Formula & System & Theory & Remark & Nickel solute magnetic moment [Bohr magnetons] \\
\hline
Ni at the Σ9 (221)[11̄0] symmetric tilt boundary in face-centred cubic Rh & substituting for Rh, 2.31 solute atoms per nm² & DFT (LDA) & the functionals differ on the solute's moment & 0.00 \\